According to r2SCAN, manganese hopping between interstitial positions in 3C-CSi (path: the lowest for long-range travel, charge +2) (remark: not checked against measurements) has a migration barrier at a hydrostatic volume change of -1.5% of 2.649 eV, a migration barrier at a hydrostatic volume change of +1.5% of 2.519 eV, a migration barrier at -2% biaxial strain in the (001) plane in the most favourable orientation of 2.690 eV, a migration barrier at +2% biaxial strain in the (001) plane in the most favourable orientation of 2.456 eV, a migration barrier at -1% strain under uniaxial stress along [110] in the most favourable orientation of 2.559 eV and a migration barrier at +1% strain under uniaxial stress along [110] in the most favourable orientation of 2.501 eV. At the PBEsol level, vacancy-mediated silicon diffusion on the iridium sublattice in fcc Ir (path: the lowest for long-range travel) (remark: this method missed its lab check) shows a migration barrier at a hydrostatic volume change of -1.5% of 1.950 eV, a migration barrier at a hydrostatic volume change of +1.5% of 1.759 eV, a migration barrier at -2% biaxial strain in the (111) plane in the most favourable orientation of 1.841 eV, a migration barrier at +2% biaxial strain in the (111) plane in the most favourable orientation of 1.534 eV, a migration barrier at -1% strain under uniaxial stress along [100] in the most favourable orientation of 1.848 eV and a migration barrier at +1% strain under uniaxial stress along [100] in the most favourable orientation of 1.751 eV.